{"compound": "Ca4DyO(BO3)3", "space_group": "Cm", "system": "at 300 K", "method": "DFT (r2SCAN)", "lattice thermal conductivity κL of an individual 100 nm crystallite along the c axis [W m-1 K-1]": 2.0}
{"compound": "LiNiBr4", "space_group": "P21/c", "method": "DFT (r2SCAN)", "paramagnetic Curie temperature θp [K]": 4.1}
{"compound": "PbSb2Te4", "space_group": "R-3m", "method": "r2SCAN+rVV10", "antimony electric field gradient (Vzz) [×10²¹ V/m²]": -0.46, "antimony electric field gradient (EFG) asymmetry parameter": 0.00, "magnitude of the Sb quadrupole coupling constant [MHz]": 6.01, "Sb NQR frequency ν_NQR (highest line) [MHz]": 1.80}
{"compound": "Fe₄TiP₂", "space_group": "P4₂/mnm, tetragonal", "method": "r2SCAN + spin-orbit coupling", "orbital moment of Ti for c-axis magnetisation [μB]": -0.022, "orbital moment of Fe for c-axis magnetisation [μB]": 0.057, "orbital magnetic moment of titanium with spins along the a axis [μB]": -0.011, "orbital magnetic moment of iron with spins along the a axis [μB]": 0.051}
{"compound": "IrGdSi", "space_group": "Pnma, orthorhombic", "system": "193Ir nuclear gamma resonance (NGR) spectrum", "method": "DFT (r2SCAN)", "nuclear quadrupole splitting of Ir [mm/s]": -2.24, "iridium electric field gradient (Vzz) [×10²¹ V/m²]": -12.7, "iridium electric field gradient (EFG) asymmetry parameter": 0.96}
{"compound": "AuAg₅", "space_group": "P6̄2m, hexagonal", "method": "DFT (r2SCAN)", "gold electric field gradient (Vzz) [×10²¹ V/m²]": 0.87, "gold electric field gradient (EFG) asymmetry parameter": 0.00, "magnitude of the Au quadrupole coupling constant [MHz]": 11.5, "Au NQR frequency ν_NQR (highest line) [MHz]": 5.73}
{"compound": "BaPd(PO4)2", "space_group": "C2/m", "system": "Ba on Pd's site", "method": "r2SCAN with HSE06 band edges", "remark": "further charges may be stable", "charge-state transition level (-2/-1) referenced to the VBM [eV]": 1.41, "charge-state transition level (-2/-1) under the CBM [eV]": 1.20}
{"compound": "Ba3Sr2Ag", "space_group": "Immm", "method": "DFT (r2SCAN)", "magnetization M [μB/atom]": 0.00}
{"compound": "PuCu₂LaO₂Se₂", "space_group": "P4mm, tetragonal", "method": "DFT (r2SCAN)", "cell volume per atom [Å³ per atom]": 17.6}
{"compound": "YAP (yttrium monoaluminate)", "system": "nitrogen substitutional on oxygen, 8d site (0.21, 0.54, 0.71), growth conditions most favorable to the defect", "method": "r2SCAN with HSE06 band edges", "remark": "further charges may be stable", "E_form (EF at midgap) [eV]": 1.29}
{"compound": "orthorhombic Ca2Si", "space_group": "Pnma", "system": "N on Si's site, in the growth that favours it most", "method": "r2SCAN with HSE06 band edges", "E_form at the VBM (q = -1) [eV]": 2.44}
{"compound": "Ba2GeO4", "space_group": "P21/c", "system": "La on Ba's site, site 4e at 0.04 -0.0 0.3, in the growth that favours it most", "method": "r2SCAN with HSE06 band edges", "E_form (EF at midgap) [eV]": -0.34}